{"compound": "ordered GaP0.25As0.25Sb0.5", "space_group": "I-4", "system": "Te at the P position, 1 in 4", "method": "TM", "remark": "doubtful: it includes the strain energy of another functional's geometry", "substitution energy [eV]": 1.03}
{"compound": "Li2UN2", "space_group": "P-3m1", "system": "C at the N position, 1 in 18", "method": "PET-OMat-S (machine-learned potential)", "substitution energy [eV]": 2.19}